According to DFT (r2SCAN), ordered NbAs0.25P0.75 [Pmm2] has a longest P–X distance (X = first-shell neighbor) of 2.560 Å.

At the DFT (r2SCAN) level, Rb2PdAsP [P21/m] (-2.4% biaxial strain in the (001) plane) shows a longest P–X distance (X = first-shell neighbor) of 2.404 Å and a lattice strain perpendicular to the (001) planes of 2.816 %.

According to DFT (r2SCAN), ordered In0.25Al0.75P0.5As0.5 [Amm2] (uniaxial [100] strain of +3.6%) has a longest P–X distance (X = first-shell neighbor) of 2.542 Å and an average Poisson strain of -0.926 %.

According to DFT (r2SCAN), InAl7N5AsP2 [Pm] (-1% uniaxial strain along [010]) has a longest P–X distance (X = first-shell neighbor) of 2.397 Å.